First-principles data

Crystal	Space group	Functional	Remark	Result
MgWMo2Se6	P-1	r²SCAN+rVV10	-	largest atomic magnetic moment 0.51 μ_B; magnetization 0.00 T; energy change from FM to the most stable non-FM ordering -3 meV per magnetic atom
MgCoSb2	P3	r²SCAN+rVV10	the magnetic order is undecided	largest atomic magnetic moment 1.51 μ_B; magnetization 0.12 T; magnitude of the spin polarisation of the Fermi-level density of states 18 %; energy change from FM to the most stable non-FM ordering 0.0 meV per magnetic atom
AgPtAuO2	P2/m	r2SCAN	the magnetic order is undecided	largest atomic magnetic moment 0.23 μ_B; magnetization 0.02 T; magnitude of the spin polarisation of the Fermi-level density of states 16 %; energy change from FM to the most stable non-FM ordering 0.0 meV per magnetic atom
Fe7Te2I10	C2/m	r²SCAN+U+rVV10	the magnetic order is undecided	largest atomic magnetic moment 3.64 μ_B; magnetization 0.07 T; energy change from FM to the most stable non-FM ordering -40 meV per magnetic atom
ErCrCoSi2	P4/nmm	r2SCAN	4f moments left out	largest atomic magnetic moment 2.74 μ_B; magnetization 0.00 T; magnitude of the spin polarisation of the Fermi-level density of states 0.00 %; energy change from FM to the most stable non-FM ordering -342 meV per magnetic atom
Fe4Ga3Ge	Im-3m	revTPSS	-	largest atomic magnetic moment 0.39 μ_B; magnetization 0.18 T; magnitude of the spin polarisation of the Fermi-level density of states 67 %; energy change from FM to the most stable non-FM ordering 10 meV per magnetic atom
Na2Ti5Se8	C2/m	r2SCAN	-	largest atomic magnetic moment 1.47 μ_B; magnetization 0.22 T; magnitude of the spin polarisation of the Fermi-level density of states 100 %; energy change from FM to the most stable non-FM ordering 8 meV per magnetic atom
FeAlSb	P4mm	r²SCAN+rVV10	-	largest atomic magnetic moment 2.31 μ_B; magnetization 0.00 T; magnitude of the spin polarisation of the Fermi-level density of states 0.00 %; energy change from FM to the most stable non-FM ordering -45 meV per magnetic atom
MnFePt2	P4/mmm	r2SCAN	-	largest atomic magnetic moment 3.94 μ_B; magnetization 0.00 T; magnitude of the spin polarisation of the Fermi-level density of states 0.00 %; energy change from FM to the most stable non-FM ordering -81 meV per magnetic atom
NiNbN2	R-3m	PBEsol	-	largest atomic magnetic moment 0.70 μ_B; magnetization 0.22 T; magnitude of the spin polarisation of the Fermi-level density of states 72 %; energy change from FM to the most stable non-FM ordering 7 meV per magnetic atom
RbLiFe2O4	P6322	r²SCAN+U	-	largest atomic magnetic moment 3.67 μ_B; magnetization 0.00 T; energy change from FM to the most stable non-FM ordering -315 meV per magnetic atom
NaMn2FeO4	Pmn21	r²SCAN+U	-	largest atomic magnetic moment 3.99 μ_B; magnetization 0.55 T; energy change from FM to the most stable non-FM ordering -197 meV per magnetic atom
NiInGaO4	P4122	r²SCAN+U	-	largest atomic magnetic moment 1.70 μ_B; magnetization 0.00 T; energy change from FM to the most stable non-FM ordering -2.9 meV per magnetic atom
Mg2MnVO4	P2/m	r²SCAN+U	-	largest atomic magnetic moment 4.19 μ_B; magnetization 0.00 T; energy change from FM to the most stable non-FM ordering -145 meV per magnetic atom
La6NbNi	P21/m	r2SCAN	the magnetic order is undecided	largest atomic magnetic moment 0.06 μ_B; magnetization 0.02 T; magnitude of the spin polarisation of the Fermi-level density of states 10 %; energy change from FM to the most stable non-FM ordering 1 meV per magnetic atom
NiSc2O3(O2)	C2/c	r²SCAN+U	-	largest atomic magnetic moment 1.68 μ_B; magnetization 0.00 T; energy change from FM to the most stable non-FM ordering -17 meV per magnetic atom
CoC	P-3m1	r²SCAN+rVV10	the magnetic order is undecided	largest atomic magnetic moment 1.97 μ_B; magnetization 1.11 T; magnitude of the spin polarisation of the Fermi-level density of states 59 %; energy change from FM to the most stable non-FM ordering 0.0 meV per magnetic atom
Cr3ZnB	P-4m2	r2SCAN	-	largest atomic magnetic moment 2.81 μ_B; magnetization 0.00 T; magnitude of the spin polarisation of the Fermi-level density of states 0.00 %
PtWCl6	P-3	r²SCAN+rVV10	the magnetic order is undecided	largest atomic magnetic moment 0.59 μ_B; magnetization 0.02 T; magnitude of the spin polarisation of the Fermi-level density of states 64 %; energy change from FM to the most stable non-FM ordering 0.0 meV per magnetic atom
CoPdGe	Cmcm	r2SCAN	-	largest atomic magnetic moment 1.65 μ_B; energy change from FM to the most stable non-FM ordering -56 meV per magnetic atom
MoMn3AlAs4	P21/m	r²SCAN+rVV10	the magnetic order is undecided	largest atomic magnetic moment 3.92 μ_B; magnetization 0.30 T; magnitude of the spin polarisation of the Fermi-level density of states 11 %; energy change from FM to the most stable non-FM ordering -54 meV per magnetic atom
Ti3O5	C2/c	HSE06	-	largest atomic magnetic moment 0.69 μ_B; magnetization 0.00 T; energy change from FM to the most stable non-FM ordering -6 meV per magnetic atom
HfFe3Ag2As4	Pm	r²SCAN+rVV10	-	largest atomic magnetic moment 2.95 μ_B; magnetization 0.10 T; magnitude of the spin polarisation of the Fermi-level density of states 0.00 %; energy change from FM to the most stable non-FM ordering -45 meV per magnetic atom
CoPd2In3	P-3m1	PBEsol	the magnetic order is undecided	largest atomic magnetic moment 0.85 μ_B; magnetization 0.00 T; magnitude of the spin polarisation of the Fermi-level density of states 0.00 %; energy change from FM to the most stable non-FM ordering -4 meV per magnetic atom